DFT results

MgCuSSe (space group P3m1); MACE-MPA-0 (machine-learned potential); elastic constant C44 7.22 GPa; Poisson's ratio (Hill average) 0.408; longitudinal speed of sound in a polycrystal 4.300 km/s; transverse speed of sound in a polycrystal 1.695 km/s; elastic Debye temperature 202.8 K
alpha-tin monoxide (space group P4/nmm), +2% biaxial strain in the (001) plane; vdW-DF; energy relative to the unstrained cell 6.482 meV/atom; mean in-plane stress, positive in tension 2.362 GPa
CrS2 (space group P-3m1), -2.4% uniaxial strain along [1-100]; DFT (LDA); computed band gap 0.00 eV
ZrAgSi2 (space group P4/nmm); LAK (remark: doubtful: it includes the strain energy of another functional's geometry); formation energy -0.17 eV per atom
Au2Ag3In5Sn2 (space group Cm); revPBE; density of states within about 0.4 eV of the Fermi level 0.363 states/eV per atom
ZnSnSeTe (space group P-6m2); DFT-HSE06; computed smallest direct gap 0.965 eV
hexagonal molybdenum phosphide; DFT-r2SCAN; density of states within about 0.2 eV of the Fermi level 0.372 states/eV per atom; mean Fermi velocity 6.392 10⁵ m/s
ordered Cd0.75Zn0.25Se0.5Te0.5 (space group P3m1), -1.5% uniaxial strain along [0001]; DFT-PBE; mean transverse strain 0.478 %
ZrVCl6 (space group Fm-3m); DFT-PBE (remark: not the ground state; without LO-TO splitting); highest zone-center phonon 362 cm⁻¹
CaMg2Sb2 (space group P-3m1), +1% uniaxial strain along [11-20]; HSE06@PBE; computed smallest direct gap 1.903 eV
PTeAsSe2, isolated sheet, +3% uniaxial strain in its plane, at right angles to a shortest lattice vector; LAK (remark: doubtful: the k-points may have missed a band edge, or a crossing of bands); ionization energy 4.63 eV
Pb2ScTaO6 (lead scandium tantalate) (space group P4/mmm), at 8 GPa; DFT-PBE (remark: doubtful); hole mass (harmonic mean over directions) 0.485 m_e